Compound  Symmetry  Case  Theory  Result
trigonal CrTiNbN$_{3}$  P3m1  -  GGA-PBE  spin polarization ratio near the Fermi energy -7.11 %; maximum site-projected spin moment 2.360 μB
TaWMo2N2  P21/m  +1.5% uniaxial strain along [100]  GGA-PBEsol  mean atomic volume 12.0 Å3/atom